First-principles data

r²SCAN run on W2N (No. 141), Pd_W finished: Bader charge of Pd = -0.37 e, magnetic moment of Pd = 0 μB, relaxation volume = 3.4 Å³, shortest Pd-N distance = 2.35 Å, shortest Pd-W distance = 2.62 Å
r2SCAN on r2SCAN+rVV10 geometries run on bare Pd(111), surface Pd atom (bonded to 9 Pd, and to C of the adsorbate; 0.2 Å above the adsorbate-free surface's top heavy atom; one of 2 alike) beside reacted GaMe3 (split into CH3Ga (on Pd) and 2 × CH3 (on Pd)), coverage 0.95 per nm² (remark: other products may be lower) finished: Bader charge of Pd (ground state) = 0.08 e, Bader charge of Pd (with the core hole, counting its charge) = 0.21 e
r²SCAN run on Nb (No. 229), Pd_i migration finished: Bader charge of Pd (in the lowest state) = -1.42 e, magnetic moment of Pd (in the lowest state) = 0 μB, relaxation volume (in the lowest state) = 24.3 Å³, shortest Pd-Nb distance (in the lowest state) = 2.36 Å
r²SCAN run on TaN (P-62m), Pd migration by the interstitial mechanism finished: Bader charge of Pd (in the lowest state) = -0.92 e, magnetic moment of Pd (in the lowest state) = 0 μB, relaxation volume (in the lowest state) = 20.0 Å³, shortest Pd-N distance (in the lowest state) = 2.13 Å, shortest Pd-Ta distance (in the lowest state) = 2.32 Å
r²SCAN run on interstitial Pd impurity in hydrogenated silicon carbonitride dielectric (amorphous SiCN:H, [H] = 39 at.%), charge 0, mean over cells (remark: the glass is a bond-switching model) finished: Bader charge of Pd (at the start of migration) = -0.38 e, net spin moment (at the start of migration) = 0.0 μB, distance from Pd to its nearest atom (at the start of migration) = 1.69 Å, strain energy of the glass (at the start of migration) = 2.27 eV
r²SCAN run on Pd on W's site in amorphous W50Si20N30, mean over sites (remark: a learned potential made the glass) finished: Bader charge of Pd = -0.26 e, Bader volume of Pd = 16.3 Å³, magnetic moment of Pd = 0 μB, distance from Pd to its nearest atom = 2.10 Å
r²SCAN run on an extra Pd atom in amorphous Si3N4, charge 0, mean over cells' lowest sites (remark: a learned potential made the glass; the guest binds to a flaw of the glass in some cells) finished: Bader charge of Pd = -0.15 e, net spin moment = 0.0 μB
r²SCAN run on TiRu (No. 221), vacancy-mediated migration of Pd, on Ti's site, paired with a vacancy of Ti finished: Bader charge of Pd (at the transition state) = -0.56 e, magnetic moment of Pd (at the transition state) = 0 μB, relaxation volume (at the transition state) = -0.7 Å³, shortest Pd-Ru distance (at the transition state) = 2.71 Å, shortest Pd-Ti distance (at the transition state) = 2.92 Å